Computed values

Compound & System & Functional & d_min(H_ads-W_surf) [Å] \\
\hline
atomic hydrogen on the bare W(110) surface & coverage 0.88 per nm² & RPBE & 1.93 \\